Computed values

When a Ge_C center in 4H-SiC [#186] (4H, hex. C lattice site, uncharged, 1E+20 defects/cc) is calculated with PBEsol (partly with r2SCAN force constants) + T-matrix and Boltzmann transport (remark: the same calculation in r2SCAN missed its lab check), the mean phonon-defect scattering rate at 2 THz (force-constant perturbation only) is 0.098 ns⁻¹, the mean phonon-defect scattering rate at 3 THz (force-constant perturbation only) is 0.52 ns⁻¹, the mean phonon-defect scattering rate at 4 THz (force-constant perturbation only) is 1.8 ns⁻¹, the mean phonon-defect scattering rate at 6 THz (force-constant perturbation only) is 16 ns⁻¹, the mean phonon-defect scattering rate at 8 THz (force-constant perturbation only) is 140 ns⁻¹ and the mean phonon-defect scattering rate at 12 THz (force-constant perturbation only) is 69 ns⁻¹.

We ran r2SCAN + transition-state theory with r2SCAN vibrations on Al on Hf's site paired with one Hf vacancy in HfAl [Cmcm] (remark: this method missed its lab check on diffusion in compounds; its lowest form is Al vacancy plus 2 × Al on Hf's site; a lower path may exist) and found that its log₁₀ of the defect's own diffusivity parallel to b (cm²/s, not multiplied by defect concentration) at 300 °C is -21.5.

We ran HSE06 hybrid DFT on Li on Al's site next to Ti on Al's site in wurtzite AlN [P63mc] (in its lowest form at each charge) (remark: not checked against measurements) and found that its relaxation volume in charge state 0 is 5.9 Å3, its dE_f/dε for biaxial strain in the (001) plane, tension positive, q = 0 is -201 meV/%, its rate of change of the formation energy with uniaxial-stress tensile strain along [100], q = 0, lowest value over orientations is -72 meV/% and its dE_f/dε for uniaxial stress ∥ [100] (ε > 0 in tension, q = 0, max. over orientations) is -71 meV/%.

When F on O's site next to N on O's site in HfO2 [Pca21] (in its lowest form at each charge) is calculated with DD-r2SCAN (remark: not checked against measurements), the ΔV_rel (q = +1, E_F = E_V) is 2.4 Å3 and the ΔV_rel (q = +1, E_F = E_C) is 4.2 Å3.

We ran r2SCAN meta-GGA on diffusion of the Ni self-interstitial along the Σ3 (111)[1-10] symmetric tilt grain boundary in fluorite NiSi2 (remark: not checked against measurements; a path might leave an antisite behind) and found that its lowest-direction migration energy relative to bulk is -0.98 eV and its migration barrier in the easiest direction minus the bulk's, plus the segregation energy is -2.50 eV.

When the gas-phase dissociation AlMe2(CH2tBu)⁻ → AlMe(CH2tBu) + CH3⁻ is calculated with ωB97M-V//ωB97X-D3(BJ) (remark: not checked against measurements; the ion is at best metastable), the dissociation energy D_0 is 3.45 eV.

We ran r2SCAN+rVV10 on the reaction Hf(NMe2)4 → Hf(NMe2)3* + NMe2* (Hf(NMe2)4 = tetrakis(dimethylamido)hafnium) at a full inhibitor layer of aniline (bound by aniline + OH* → C6H6N* + H2O; 4.2 per nm²), less one molecule per cell, on Cu2O(100) model of the Cu native oxide, with 5.6 bridging OH sites per nm² (surface cell area 1.43 nm²) and found that its reacting Hf···O separation at the transition state is 2.04 Å, its reacting N···Cu separation at the transition state is 1.99 Å and its reacting Hf···N separation at the transition state is 3.06 Å.

We ran r2SCAN ΔSCF on r2SCAN+rVV10 geometries on a surface Ni atom (bonded to 4 Si, and to Cl of the adsorbate; 0.2 Å above the adsorbate-free surface's top heavy atom; one of 2 alike) beside intact adsorbed SOCl2 on bare (010) surface of NiSi (space group Pnma, b < a and b < c) (adsorbed at an areal density of 0.89/nm²) (remark: its lab check passed, but had no case like this; the thin slab distorts; the surface is metastable, as it has a lower form; at best metastable, as a reacted form is lower) and found that its Ni 2p3/2 CLS relative to the substrate component is -0.81 eV, its initial-state component of the Ni 2p3/2 binding energy shift with respect to the substrate line is -0.78 eV and its final-state relaxation term in BE(Ni 2p3/2) − BE(substrate Ni 2p3/2) is -0.03 eV.

We ran scalar-relativistic r2SCAN on a pair of neutral F and Fe atoms in vacuum (lowest electronic state found, relative to the separated-atom limit) (remark: not checked against measurements) and found that its energy relative to the separated atoms at R = 0.4 Å is 941.7 eV, its energy relative to the separated atoms at R = 0.45 Å is 652.9 eV, its energy relative to the separated atoms at R = 0.5 Å is 459.0 eV, its energy relative to the separated atoms at R = 0.6 Å is 239.2 eV, its energy relative to the separated atoms at R = 0.7 Å is 134.1 eV and its energy relative to the separated atoms at R = 0.8 Å is 79.55 eV.

When the reaction O-[C6H15Si]* + MoCl5 → O-MoCl4* + [C6H15Si]Cl at a full inhibitor layer of (tert-butyl)(dimethylamino)dimethylsilane (bound by SiMe2(tBu)(NMe2) + H* → SiC6H15* + C2H7N; 2.1 per nm²), less one molecule per cell, on a-SiO2 (4.1 OH/nm²) (surface cell area 1.45 nm²) is calculated with r2SCAN+rVV10 (remark: one patch of a glass that a learned potential made; the slab has a lower form), the reacting Si···Cl separation at the transition state is 3.25 Å, the reacting Mo···O separation at the transition state is 2.06 Å, the reacting Si···O separation at the transition state is 2.50 Å and the reacting Mo···Cl separation at the transition state is 2.39 Å.

When O at the asymmetric 52.2° grain boundary (3 -4 0)/(2 -11 10) (Σ75) in CsCl-type NiAl (lowest arrangement found, 4.88 solute atoms per nm²) is calculated with LAK + Landauer transport (remark: the same calculation in r2SCAN missed its lab check on pure metals' clean boundaries; the solute changed the boundary's structure; a lower structure may exist; may not be converged), the ΔRA relative to the clean boundary is 0.597 fΩ m², the AR is 1.38 fΩ m², the mean electron reflection probability for incidence from the (3 -4 0) grain is 58.4 %, the mean electron reflection probability for incidence from the (2 -11 10) grain is 58.8 % and the ballistic Landauer conductance per unit area is 0.4262 ×10¹⁵ S/m².

When interstitial H in amorphous In-Ga-Zn-O with an In:Ga:Zn atomic ratio of 5:1:6 (simulation cell of 162 atoms, sample ID 1) is calculated with HSE06 + transition-state theory with r2SCAN prefactors (remark: a learned potential made the glass; the activation energy is too high, to judge by measurements), the common logarithm of the defect's diffusion coefficient in cm² s⁻¹, charge state +1, 100 °C is -16.0, the common logarithm of the defect's diffusion coefficient in cm² s⁻¹, charge state +1, 200 °C is -12.9, the common logarithm of the defect's diffusion coefficient in cm² s⁻¹, charge state +1, 300 °C is -10.9 and the common logarithm of the defect's diffusion coefficient in cm² s⁻¹, charge state +1, 400 °C is -9.4.

When a surface Si atom (bonded to 3 N, and to N of the adsorbate; 0.3 Å below the adsorbate-free surface's top heavy atom) beside reacted SiMe3(NMe2) (split into C4H11NSi (on N and Si), H (on N) and CH3 (on Si)) on clean (0001) surface of β-Si3N4 (adsorbed at an areal density of 0.67/nm²) is calculated with HSE06 ΔSCF on r2SCAN+rVV10 geometries (remark: its lab check passed, but had no case like this; the surface is metastable, as it has a lower form; other products may be lower), the silicon 2p3/2 ionisation energy referred to the adsorbate-free surface's vacuum level after calibration against a single measured line is 108.02 eV and the Si 2p3/2 CLS relative to the substrate component is 1.20 eV.

When CH2CH* → CH2* + CH* on Co/Si-terminated CoSi(100) is calculated with rev-vdW-DF2 (remark: this method missed its lab check), the forward activation barrier from the adsorbed reactant is 1.61 eV.

When the gas-phase dissociative electron attachment e⁻ + YH(vinyl)2 → YH(vinyl)⁻ + C2H3 is calculated with r2SCAN-D4//ωB97X-D3(BJ) (remark: not checked against measurements), the reaction threshold energy from thermochemistry at 0 K is 2.64 eV.

We ran r2SCAN meta-GGA on N_O–N_O in anatase TiO2 [#141] (lowest-energy configuration for each charge state) (remark: not checked against measurements) and found that its lowest principal value of the elastic dipole tensor for q = +4, E_F = E_VBM (positive = expansive) is 18.0 eV, its intermediate principal double-force moment of the defect (elastic dipole, positive = expansive), charge +4, Fermi level at the top of the valence band is 21.3 eV and its elastic dipole tensor, max. principal value (q = +4, E_F at VBM, > 0 for expansion) is 25.7 eV.

We ran HSE06 on r2SCAN geometries on an O atom (bonded to 1 In and 2 Zn; 3.63 Å from the defect) at an O vacancy (charge 0; the missing O was bonded to 2 Ga and 1 Zn; nearest metals Ga at 1.7 Å, Ga at 1.8 Å, Zn at 1.9 Å, Zn at 2.9 Å and Zn at 3.6 Å) in low-density amorphous InGaZnO4 (5.24 g/cm³) (remark: such values missed their lab check; a learned potential made the glass) and found that its ¹⁷O QCC (C_Q) is 4.26 MHz.

We ran LC-ωPBE-D3(BJ)/SMD//B3LYP-D4 on the aqueous reaction H3PO4 + Ta(O)(OH)2(OTa(O)(OH)2) → Ta(O)(OH)2(OP(O)(OH)2) + Ta(O)(OH)3 (undissociated molecules at 1 mol/L in pure water, no explicit solvent) (remark: checked against only a few measurements) and found that its reaction free energy at 25 °C is 0.1 kJ mol⁻¹.

When CH adsorbed on Si-terminated CoSi2(111) with 16.1 × 10¹⁴ atoms/cm² of predeposited Si (supercell area of 1.12 nm²) is calculated with rev-vdW-DF2, the adsorbate net charge from Bader charge analysis is -1.89 e, the work function change upon adsorption, ΔΦ is -0.27 eV and the highest harmonic vibrational frequency of the adsorbate is 2997 cm-1.

We ran LAK + Landauer transport on the L12 Al3Sc(111) / 11.5 N atoms per nm² / L12 Al3Sc(111) junction (listed from the bottom up, close-packed rows parallel, the two leads aligned) (remark: the same calculation in r2SCAN missed its lab check on sharp joins of pure metals; an idealized interface) and found that its AR is 3.17 fΩ m², its mean electron reflectance is 63.1 % and its ballistic Landauer conductance per unit area is 0.1990 ×10¹⁵ S/m².

We ran scalar-relativistic r2SCAN on a pair of neutral Ne and Cd atoms in vacuum (most stable electronic state found) and found that its excitation energy from the lowest to the next electron configuration found at 0.2 Å is 0.97 eV, its excitation energy from the lowest to the next electron configuration found at 0.25 Å is 0.90 eV, its excitation energy from the lowest to the next electron configuration found at 0.3 Å is 0.91 eV, its excitation energy from the lowest to the next electron configuration found at 0.4 Å is 0.64 eV, its excitation energy from the lowest to the next electron configuration found at 0.45 Å is 0.33 eV and its excitation energy from the lowest to the next electron configuration found at 1 Å is 0.37 eV.

We ran LAK on r2SCAN geometries on an O atom (bonded to 2 In and 2 Zn at 1.93 to 2.21 Å) in a-InGaZnO (In:Ga:Zn = 1:1:2) (melt-quench model no. 6, without defects) (remark: such values missed their lab check; a learned potential made the glass) and found that its ¹⁷O QCC (C_Q) is -2.16 MHz.

When an Y_i center in diamond cubic Si (lowest-energy configuration for each charge state) is calculated with HSE06 hybrid DFT (remark: the spin is unsure), the ΔE^f (q = 0, hydrostatic, ΔV/V_0 = -1.5%) is 188 meV, the ΔE^f (q = 0, hydrostatic, ΔV/V_0 = +1.5%) is -182 meV, the change in defect formation energy at -2% biaxial strain in the (001) plane, most favorable orientation, charge state 0 is 320 meV, the change in defect formation energy at -1% strain under uniaxial stress along [110] for charge state 0, most favorable orientation is 64 meV and the change in defect formation energy at +1% strain under uniaxial stress along [110] for charge state 0, most favorable orientation is -81 meV.

When SiBr3Cl adsorbed on Si-terminated TiSi(210) (axes b < c < a) is calculated with RPBE//rev-vdW-DF2 (remark: the same calculation in rev-vdW-DF2 missed its lab check), the chemisorption or physisorption energy (negative if bound) is 0.19 eV and the formation energy relative to HCl(g), SiH4(g), HBr(g) and H2(g) is -2.47 eV.

When magnesium- and titanium-codoped wurtzite AlN, with 16.7% and 16.7% of cation sites occupied, respectively ((0001) film, -1% biaxial strain, one Al32Mg8Ti8N48 SQS) is calculated with r2SCAN+rVV10 (remark: this method missed its lab check), the k_t² is 8.2 %.

When the hcp Ti (21-32) twin boundary is calculated with LDA + Landauer transport (remark: the same calculation in r2SCAN missed its lab check; its magnetic state is unsure), the AR is 2.40 fΩ m², the mean electron reflectance is 60.6 % and the ballistic Landauer conductance per unit area is 0.2531 ×10¹⁵ S/m².

We ran HISS on oxygen vacancy with incorporated nitrogen near the interface of amorphous SiO2 on amorphous InGaZnO4, model 2 (z = 0.5 Å into amorphous InGaZnO4, with z = 0 at interface 2) (remark: one site in one model; the defect moves or rebonds away from this site; a lower structure may be missing; includes a wider rearrangement of the stack; not checked against measurements) and found that its reaction energy of passivation with N2 as the atomic reservoir, E_F at midgap of amorphous InGaZnO4 (negative if exothermic) is 3.08 eV and its defect passivation energy using NH3 precursor, 3/2 H2 released, mid-gap Fermi level of amorphous InGaZnO4 (negative = energy released) is 4.31 eV.

We ran LAK on r2SCAN geometries on a Ga atom (bonded to 4 O; 2.30 Å from the defect) at an O vacancy holding one H (charge -1; as H on metal; the missing O was bonded to 2 Ga and 1 Zn; nearest metals Zn at 1.2 Å, Ga at 1.8 Å, Ga at 2.2 Å, Zn at 3.1 Å and Zn at 3.6 Å) in a-InGaZnO (In:Ga:Zn = 1:3:2) (remark: such values missed their lab check; a learned potential made the glass; metals trap two of the electrons, and in HSE06 such forms are almost never as stable as charge +1; includes a lasting rearrangement of the glass) and found that its ⁷¹Ga quadrupolar coupling constant C_Q is 14.1 MHz.

We ran DFT (PBEsol) on polar o-Hf0.5Zr0.5O2 co-doped on the cation sublattice with Ca (6.25%) and Nb (12.5%) (σ = 0, one Hf13Zr13Nb4Ca2O64 SQS supercell, coherent polarization reversal with polar/spacer layer exchange) (remark: not checked against measurements) and found that its switching barrier E_b is 48.8 meV per formula unit, its ΔE between final and initial polarization states, E_final − E_initial, with dopants kept on their original sites is 4.7 meV per formula unit and its half the switched polarization along c is 54.4 μC cm⁻².

When the gas-phase reaction V(OMe)4 → VH(OMe)3 + HCHO is calculated with PBE0-D3(BJ), the imaginary frequency of the transition state (absolute value) is 97 cm-1, the breaking C-H bond length in the transition state is 2.101 Å, the breaking V-O bond length in the transition state is 2.595 Å and the forming V-H bond length in the transition state is 1.661 Å.

We ran HSE06 ΔSCF on r2SCAN+rVV10 geometries on a C atom (in C4H9S; bonded to 3 H and C) of reacted BuSH (split into C4H9S (on Zr) and H (on O)) on hydroxylated (-111) surface of monoclinic ZrO2 with 4.5 bridging OH groups per nm² (adsorbed at an areal density of 0.75/nm²) (remark: not checked against measurements; other products may be lower) and found that its core-level C 1s binding-energy shift (relative to C bonded to 3 H and C in gaseous BuSH) is -1.48 eV.

We ran r2SCAN with spin–orbit coupling + Boltzmann transport with a constant relaxation time on Rb2LaNb2O7 [#63] (DFT structure at the r2SCAN level, a axis longest and c shortest) (remark: the same calculation in r2SCAN missed its lab check on Hall coefficients for a constant mean free path; the mean Hall coefficient's sign depends on the scattering that is assumed; may not be converged; so anisotropic that a polycrystal's value can lie far from the mean; numerically unsure, as it hardly conducts in one direction) and found that its ordinary Hall effect (OHE) coefficient in a weak a-axis magnetic field at 295 K (negative for electrons) is -11.4 ×10⁻¹⁰ m³/C, its weak-field ordinary Hall coefficient at 295 K with the magnetic field along the b axis is -8.44 ×10⁻¹⁰ m³/C, its ordinary part of the weak-field Hall coefficient at 295 K for H//c (R_H < 0 if electron-like) is -37.0 ×10⁻¹⁰ m³/C and its low-field ordinary Hall constant at 295 K, averaged over field directions (positive if hole-like) is -18.9 ×10⁻¹⁰ m³/C.